Computed values

## Hg<sub>3</sub>Se<sub>2</sub>S (C2)
HSE06 with spin-orbit coupling results
difference between the direct and fundamental band gaps (HSE06+SOC): 0.04 eV
HSE06 band gap reduction due to spin-orbit coupling: 0.04 eV

## Ti3ON (Imm2), no spin
DFT (r2SCAN) results
crystal density: 5.15 g/cm^3
cohesive energy of the solid: 6.28 eV/atom
DOS at the Fermi level: 0.681 per eV per atom

## Li5Cu2Ge2 (P-3m1)
DFT (r2SCAN) results
crystal density: 4.11 g/cm^3
energy relative to the most stable decomposition products: -5 meV/atom
cohesive energy of the solid: 2.92 eV/atom
DOS at the Fermi level: 0.13 per eV per atom

## NbKSe<sub>2</sub> (P6<sub>3</sub>/mmc), start: r²SCAN
G0W0 from r2SCAN results
energy of the minimum direct gap above E<sub>g</sub> in r²SCAN-based G₀W₀: 0.30 eV

## GaLuCs<sub>2</sub>O<sub>4</sub> (I-4)
r2SCANh results
remark: without LO-TO splitting
highest phonon wavenumber at q = 0 (without LO–TO splitting): 787 1/cm

## MgBiLaSiO<sub>6</sub> (P2<sub>1</sub>)
hybrid DFT (HSE06) results
enthalpy of formation: -2.59 eV/atom

## trifluorosulfonium tetrafluoroborate ((SF<sub>3</sub>)(BF<sub>4</sub>)) (P2<sub>1</sub>3)
BSE on r2SCAN results
sulfur K-edge XANES linear dichroic signal: 0.00 Mb
energy of the first S K-edge peak below the conduction band minimum (BSE): 7.6 eV

## KNaLi2Mg2Si2S8 (Pca21), (201) surface
r2SCAN+rVV10 results
surface energy σ: 0.54 J m-2

## platinum(II) iodide (PtI<sub>2</sub>) (Im-3m)
DFT (r2SCAN) results
volume: 37.9 Å3/atom

## GaLaO (Cmcm)
DFT (r2SCAN) results
shear modulus: 37 GPa
Young's modulus: 92 GPa

## Pt<sub>3</sub>SrSi (P4mm)
DFT (PBEsol) results
bulk modulus B: 146 GPa

## Au<sub>2</sub>CdMgCs<sub>2</sub>Te<sub>4</sub> (C222)
r2SCANh results
remark: without LO-TO splitting
highest phonon wavenumber at q = 0 (without LO–TO splitting): 251 1/cm

## Sc<sub>4</sub>O<sub>3</sub> (Cmmm), spin-orbit: if heavy
linear response in r2SCAN results
r2SCAN electron-phonon coupling constant λ including any spin-orbit correction: 0.70

## Al3V8(BO3)11 (R32), temperature: 300
DFT (r2SCAN) results
remark: without scattering by spins
average LTC at 300 K excluding isotope scattering, from r2SCAN Boltzmann transport calculations: 15.87 W/mK

## ordered In<sub>0.5</sub>Ga<sub>0.5</sub>(201) (P4/mmm)
DFT (PBEsol) results
surface energy σ: 0.51 J m-2

## Al<sub>2</sub>Cu<sub>2</sub>Pt<sub>3</sub> (I4/mmm)
DFT (PBEsol) results
enthalpy of formation: -0.65 eV/atom

## IrCoSc<sub>2</sub> (Fm-3m)
DFT (r2SCAN) results
maximum atomic magnetic moment μ<sub>max</sub>: 1.34 Bohr magnetons
magnetization: 0.00 T
absolute DOS spin polarization at E<sub>F</sub>: 0.00 %
FM stabilisation energy against the most favourable competing order: -29 meV per magnetic atom

## GaRu<sub>4</sub>Ge<sub>3</sub> (P4/mmm)
r2SCAN+rVV10, with independent particles results
extinction coefficient κ of the film at a wavelength of 193 nm: 1.85
film RI at 193 nm: 2.91
layer thickness d (OD = 3, λ = 193 nm): 54 nm

## Cu<sub>2</sub>La<sub>2</sub>O<sub>5</sub> (Pbam)
r2SCAN+U results
maximum atomic magnetic moment μ<sub>max</sub>: 0.64 Bohr magnetons
magnetization: 0.00 T

## Ag<sub>4</sub>Mg<sub>8</sub>Ca(110) (I4/mmm)
DFT (r2SCAN) results
surface energy σ: 0.93 J m-2

## Zr<sub>2</sub>CCl<sub>2</sub> (P-3m1), spin-orbit: if heavy
phonons alone in r2SCAN, at 300 K results
intrinsic (phonon-limited) resistivity ρ at 300 K: 62.63 micro-ohm cm
r2SCAN electron mean free path at 300 K, including any spin-orbit correction: 8.9 nm

## KNaGdScS4 (P2/m)
DFT (r2SCAN) results
remark: the magnetic order is undecided
net magnetization: 0.88 μB/atom

## Sr3Hg2H4 (I4/mmm), (107) surface
DFT (r2SCAN) results
electron work function: 2.84 eV

## Sr2MgBi2 (Cmc21), temperature: 300, mass of: Mg, mass: 112.4
Boltzmann equation in r2SCAN+rVV10, with Mg's mass set to 112.4 results
orientation-averaged phonon thermal conductivity at 300 K from the Boltzmann transport equation using r²SCAN and a modified mass for one element: 1.20 W/mK
phonon thermal conductivity κ<sub>ph</sub> in the highest-κ direction at 300 K, from the Boltzmann equation with r2SCAN and a modified mass for one element: 1.59 W/mK
minimum over directions of the lattice thermal conductivity κ<sub>l</sub> at 300 K from r2SCAN Boltzmann transport with mass substitution on one element: 0.90 W/mK
κ<sub>L</sub>,max/κ<sub>L</sub>,min at 300 K (r²SCAN, BTE, mass of one element modified): 1.77
direction-averaged κ<sub>L</sub> at 300 K without isotope scattering (r2SCAN phonon BTE, modified atomic mass for one element): 1.21 W/mK
mean relative phonon linewidth at 300 K (BTE, r2SCAN, one element's mass changed): 1.92 %

## NiNb2O6 (Pbcn), (211) surface
r2SCAN+U results
E<sub>vac</sub> − E<sub>VBM</sub>: 6.82 eV

## BeFeSiO4 (R-3)
r2SCAN+U results
shear modulus: 48 GPa
Young's modulus: 128 GPa

## TiRu<sub>2</sub>Ge (P4/mmm)
DFT (r2SCAN) results
shear modulus: 96 GPa
Young's modulus: 255 GPa

## BeMg<sub>2</sub>N<sub>2</sub>(100) (I4/mmm)
DFT (r2SCAN) results
surface energy σ: 0.99 J m-2

## SnNb<sub>2</sub>Ta (P4<sub>2</sub>/mmc), spin-orbit: if heavy
Eliashberg theory (on r2SCAN's linear response, with PBEsol's spin-orbit correction) results
clean-limit coherence length (r2SCAN, with any SOC correction): 9 nm
spread of the SC gap Δ(k) over the FS (r2SCAN, incl. any SOC correction): 37 %
λ<sub>ep</sub>⟨(ħω)²⟩ in r²SCAN, including any correction for spin–orbit coupling: 328 meV²

## NiSr<sub>3</sub>O<sub>4</sub> (Cmcm)
r2SCAN+rVV10 results
crystal density: 5.52 g/cm^3
energy relative to the most stable decomposition products: 124 meV/atom
cohesive energy of the solid: 5.25 eV/atom

## Cr<sub>9</sub>C<sub>7</sub>N<sub>2</sub> (Amm2)
DFT (r2SCAN) results
net magnetization: 0.00 μB/atom

## Cr<sub>5</sub>C<sub>4</sub>N (Amm2)
DFT (PBEsol) results
crystal density: 6.71 g/cm^3
energy relative to the most stable decomposition products: -10 meV/atom
DOS at the Fermi level: 0.24 per eV per atom